First-principles data

Ta2Se5 in Pmmn, -1% biaxial strain in the (001) plane
functional: HSE06+D3
remark: doubtful
hole mass (harmonic mean over directions): 0.678 m_e

Hg3GeO4 in P1, +1.5% biaxial strain in the (100) plane, other dimensions held
functional: LDA
hole mass (harmonic mean over directions): 1.224 m_e

MgCd3Zn2Se6 in Cm, -0.5% biaxial strain in the (001) plane
functional: AK13
hole mass (harmonic mean over directions): 0.573 m_e

PbSnSe2 in Amm2
functional: rVV10
hole mass (harmonic mean over directions): 0.171 m_e

MgAg2SiTe4 in I-42m
functional: PBEsol
hole mass (harmonic mean over directions): 0.195 m_e

AsOF in P21
functional: rev-vdW-DF2
hole mass (harmonic mean over directions): 1.868 m_e

SnF4 (stannic fluoride) in C2/c, at 3 GPa
functional: mBJ
remark: doubtful
hole mass (harmonic mean over directions): 4.499 m_e

dry ice (carbon dioxide), at 3 GPa
functional: LAK
hole mass (harmonic mean over directions): 3.635 m_e

MgZn2Cl6 in C2/m, -0.75% biaxial strain in the (001) plane
functional: r2SCAN
remark: doubtful
hole mass (harmonic mean over directions): 1.153 m_e

AlAgMo2O8 in P-3m1
functional: HSE06
remark: doubtful
hole mass (harmonic mean over directions): 4.429 m_e

BeHgSi2As4 in I-4
functional: PBEsol
hole mass (harmonic mean over directions): 0.160 m_e

brownmillerite barium indium oxide, -1% uniaxial strain along [010]
functional: r2SCAN
remark: doubtful
hole mass (harmonic mean over directions): 0.704 m_e

Zn2Ga3AlO8 in R-3m, +5.4% shear strain between [1-100] and [0001]
functional: PBEsol
remark: doubtful
hole mass (harmonic mean over directions): 1.407 m_e

Ag3CuS2 in I41/a, +0.8% biaxial strain in the (001) plane
functional: r2SCAN
remark: doubtful
hole mass (harmonic mean over directions): 0.708 m_e

Mg3Be2Se4Te in R3m
functional: r2SCAN
hole mass (harmonic mean over directions): 0.487 m_e

Mg3WN4 in C2/m
functional: mTASK
hole mass (harmonic mean over directions): 0.828 m_e

h-BN in P63/mmc, +1.5% uniaxial strain along [1-100]
functional: r2SCAN+rVV10
remark: doubtful
hole mass (harmonic mean over directions): 1.012 m_e

C6H4F8N2O6 in P-1, +0.8% biaxial strain in the (100) plane
functional: r2SCAN+rVV10
remark: doubtful
hole mass (harmonic mean over directions): 5.227 m_e

ZnO (zinc monoxide) in P63mc
functional: r2SCAN
hole mass (harmonic mean over directions): 0.535 m_e
experimental value: ZnO (wurtzite, P63mc): hole mass = 0.59 m_e (single value)

Mg3Cd3Se5Te in P3m1
functional: mBJ
hole mass (harmonic mean over directions): 0.458 m_e

SrCu3InS4 in Ama2
functional: r2SCAN
hole mass (harmonic mean over directions): 0.811 m_e
median energy of the optical transitions: 5.176 eV

BeCuGaSe3 in Cc, +1% biaxial strain in the (001) plane
functional: r2SCAN
remark: doubtful
hole mass (harmonic mean over directions): 0.446 m_e

CsNa2AgO2 in I4/mmm
functional: r2SCAN
remark: doubtful
hole mass (harmonic mean over directions): 2.172 m_e

C2H8N2 in P21/c
functional: rVV10
remark: doubtful
hole mass (harmonic mean over directions): 1.560 m_e